Computed values

crystal  method  remark  result
glassy AlHfSrON (30.8 at.% Al, 6.8 at.% Hf, 2.4 at.% Sr, 55.8 at.% O and 4.2 at.% N)  r2SCAN+rVV10  a learned potential made the glass  Cahill–Pohl κ_min at 300 K 1.2 W m-1 K-1; glass-limit thermal conductivity from Cahill's formula for T ≫ ΘD 1.5 W m-1 K-1; speed of sound (longitudinal) 6.46 km s⁻¹; shear wave speed 3.52 km s⁻¹
amorphous Si0.81Sr0.19O0.622N0.792  r2SCAN+rVV10  a learned potential made the glass  ρ 3.17 g/cc